Computed values

Compound	Space group	Case	Method	Remark	Result
CoGeNiZn	I-4m2	-	LDA	-	density of states within about 0.2 eV of the Fermi level 0.598 states/eV per atom; mean Fermi velocity 4.070 10⁵ m/s
MgY2N	P63/mmc	-	r2SCAN	-	density of states within about 0.2 eV of the Fermi level 1.037 states/eV per atom
Ni2SbZn	Fm-3m	-	SCAN	-	density of states within about 0.2 eV of the Fermi level 0.344 states/eV per atom; mean Fermi velocity 7.286 10⁵ m/s
Ti2RuRh	Fm-3m	-	PBEsol	-	density of states within about 0.2 eV of the Fermi level 0.898 states/eV per atom; mean Fermi velocity 3.290 10⁵ m/s; shear modulus (Hill average) 70.35 GPa; Young's modulus (Hill average) 190.8 GPa; elastic constant C11 293.5 GPa; elastic constant C12 185.0 GPa
Fe5V3	R32	with the lattice vectors of Mn3Fe5	r²SCAN+rVV10	doubtful	density of states within about 0.2 eV of the Fermi level 0.567 states/eV per atom; spin polarisation near the Fermi level -12.90 %; largest spin moment on one atom 2.586 μB
MgPdPtSn	F-43m	-	HSEsol	-	density of states within about 0.2 eV of the Fermi level 0.280 states/eV per atom; mean Fermi velocity 11.95 10⁵ m/s; shear modulus (Hill average) 42.51 GPa; Young's modulus (Hill average) 116.4 GPa; elastic constant C11 171.8 GPa; elastic constant C12 136.8 GPa
ordered Ba0.5Ca0.5NiSi	P4mm	-	vdW-DF3-opt2	-	density of states within about 0.2 eV of the Fermi level 0.734 states/eV per atom
rock-salt BeTe	-	-	HSE06	-	density of states within about 0.2 eV of the Fermi level 0.218 states/eV per atom; mean Fermi velocity 7.071 10⁵ m/s
HfRu2Si2	I4/mmm	with the lattice vectors of HfNi2Si2	HSE12s+SOC	-	density of states within about 0.2 eV of the Fermi level 0.508 states/eV per atom
HfSe2Te2V	P2/m	-	r²SCAN+D3(BJ)	-	density of states within about 0.2 eV of the Fermi level 0.323 states/eV per atom; spin polarisation near the Fermi level 48.90 %; largest spin moment on one atom 1.711 μB
CuMgPtSc	F-43m	-	rSCAN	-	density of states within about 0.2 eV of the Fermi level 0.547 states/eV per atom; mean Fermi velocity 6.361 10⁵ m/s
trigonal BaSi2	P-3m1	-1.6% uniaxial strain along [11-20]	PBEsol	-	density of states within about 0.2 eV of the Fermi level 0.358 states/eV per atom; mean Fermi velocity 5.923 10⁵ m/s; Drude plasma energy (mean over directions) 4.042 eV; resistivity times mean free path, ρλ (mean over directions) 20.83 10⁻¹⁶ Ω m²; energy relative to the unstrained cell 1.963 meV/atom; uniaxial stress, positive in tension -1.572 GPa
Ru2O3	C2/c	on the lattice of Nb2O3	PBEsol	-	density of states within about 0.2 eV of the Fermi level 0.672 states/eV per atom
Cu2Pd	C2/m	-	r²SCAN+D3(BJ)	-	density of states within about 0.2 eV of the Fermi level 0.305 states/eV per atom
Mg2PtZn3	R-3m	-	SCAN+rVV10	-	density of states within about 0.2 eV of the Fermi level 0.250 states/eV per atom
IrSiY2	Amm2	-	HSE06	-	density of states within about 0.2 eV of the Fermi level 0.486 states/eV per atom; mean Fermi velocity 3.843 10⁵ m/s; shear modulus (Hill average) 34.99 GPa; Young's modulus (Hill average) 93.79 GPa; Poisson's ratio (Hill average) 0.340; longitudinal speed of sound in a polycrystal 4.383 km/s